Relaxed structures from a DFT study of a free-standing 1.58 nm diameter [100] nanowire of Al3Ti (I4/mmm); D022 structure, 48 atoms per repeat

They can include metastable forms, forms that only their symmetry keeps from distorting, and reference structures, such as a clean host or a free molecule. Many lattices were held, and may come from another functional.

A wire (36 Al and 12 Ti atoms), relaxed in PBEsol:
48
Lattice="3.8223 0 0 0 26.4 0 0 -13.2 22.8631" pbc="T F F"
Al 0 8.102 5.131
Al 0 4.149 5.168
Al 1.911 6.134 5.16
Al 1.911 10.096 5.188
Al 1.911 2.156 5.279
Al 0 2.28 7.249
Ti 1.911 4.243 7.196
Al 0 6.142 7.188
Ti 1.911 8.041 7.187
Al 0 9.983 7.178
Ti 1.911 11.822 7.261
Ti 1.911 0.45 7.369
Al 0 4.24 9.301
Al 1.911 6.134 9.303
Al 0 8.031 9.294
Al 1.911 9.935 9.32
Al 0 11.847 9.32
Al 0 0.358 9.364
Al 1.911 2.302 9.351
Al 1.911 13.703 9.402
Al 1.911 0.406 11.432
Ti 0 2.356 11.431
Al 1.911 4.228 11.432
Ti 0 6.124 11.432
Al 1.911 8.01 11.432
Ti 0 9.886 11.432
Al 1.911 11.802 11.432
Ti 0 13.691 11.432
Al 0 0.359 13.5
Al 1.911 2.302 13.512
Al 1.911 9.935 13.543
Al 0 11.847 13.543
Al 1.911 13.703 13.461
Al 0 4.24 13.562
Al 1.911 6.134 13.56
Al 0 8.031 13.569
Ti 1.911 0.45 15.494
Al 0 2.28 15.614
Ti 1.911 11.822 15.602
Ti 1.911 4.243 15.667
Al 0 6.142 15.675
Ti 1.911 8.041 15.676
Al 0 9.983 15.685
Al 1.911 2.156 17.584
Al 0 4.149 17.695
Al 1.911 6.134 17.703
Al 0 8.102 17.732
Al 1.911 10.096 17.675

A wire (36 Al and 12 Ti atoms), relaxed in r2SCAN:
48
Lattice="3.8223 0 0 0 26.4 0 0 -13.2 22.8631" pbc="T F F"
Al 0 8.105 5.14
Al 0 4.133 5.18
Al 1.911 6.13 5.171
Al 1.911 10.09 5.188
Al 1.911 2.148 5.287
Ti 1.911 4.235 7.199
Al 0 6.139 7.196
Ti 1.911 8.051 7.19
Al 0 9.991 7.182
Ti 1.911 11.844 7.246
Al 0 2.27 7.258
Ti 1.911 0.421 7.358
Al 1.911 2.284 9.349
Al 0 4.232 9.302
Al 1.911 6.135 9.304
Al 0 8.039 9.296
Al 1.911 9.952 9.321
Al 0 11.864 9.328
Al 0 0.346 9.373
Al 1.911 13.716 9.385
Al 1.911 0.398 11.432
Ti 0 2.335 11.432
Al 1.911 4.22 11.431
Ti 0 6.124 11.432
Al 1.911 8.014 11.431
Ti 0 9.899 11.432
Al 1.911 11.832 11.432
Ti 0 13.743 11.433
Al 0 0.346 13.49
Al 1.911 2.284 13.514
Al 1.911 9.951 13.542
Al 0 11.863 13.536
Al 1.911 13.714 13.48
Al 0 4.232 13.56
Al 1.911 6.134 13.558
Al 0 8.038 13.567
Ti 1.911 0.421 15.505
Al 0 2.27 15.604
Ti 1.911 11.842 15.619
Ti 1.911 4.235 15.663
Al 0 6.139 15.666
Ti 1.911 8.05 15.673
Al 0 9.989 15.682
Al 1.911 2.148 17.575
Al 0 4.133 17.683
Al 1.911 6.13 17.692
Al 0 8.103 17.723
Al 1.911 10.088 17.676

A wire (36 Al and 12 Ti atoms, net moment 4.5 μB), relaxed in r2SCAN:
48
Lattice="3.8223 0 0 0 26.4 0 0 -13.2 22.8631" pbc="T F F"
Al 0 8.087 5.146
Al 0 4.132 5.174
Al 1.911 6.117 5.177
Al 1.911 10.05 5.196
Al 1.911 2.166 5.262
Al 0 2.24 7.246
Ti 1.911 4.229 7.203
Al 0 6.134 7.204
Ti 1.911 8.048 7.19
Al 0 10.003 7.188
Ti 1.911 11.864 7.216
Ti 1.911 0.38 7.321
Al 1.911 2.292 9.348
Al 0 4.227 9.305
Al 1.911 6.137 9.307
Al 0 8.045 9.297
Al 1.911 9.96 9.316
Al 0 11.884 9.308
Al 0 0.363 9.374
Al 1.911 13.72 9.378
Al 1.911 0.41 11.431
Ti 0 2.337 11.431
Al 1.911 4.228 11.431
Ti 0 6.139 11.431
Al 1.911 8.032 11.431
Ti 0 9.926 11.432
Al 1.911 11.841 11.432
Ti 0 13.742 11.433
Al 0 0.363 13.488
Al 1.911 2.292 13.514
Al 1.911 9.96 13.548
Al 1.911 13.719 13.489
Al 0 4.227 13.557
Al 1.911 6.137 13.555
Al 0 8.044 13.566
Al 0 11.883 13.556
Ti 1.911 0.38 15.54
Al 0 2.24 15.617
Ti 1.911 11.862 15.648
Ti 1.911 4.229 15.659
Al 0 6.133 15.658
Ti 1.911 8.048 15.672
Al 0 10.001 15.676
Al 1.911 2.166 17.601
Al 0 4.131 17.688
Al 1.911 6.115 17.685
Al 0 8.085 17.717
Al 1.911 10.049 17.668
